When neutral V_S in a sheet of AlSCl (cell size N_atoms = 36) is calculated with GGA-PBEsol (remark: doubtful), the electron affinity (EA) is 5.14 eV.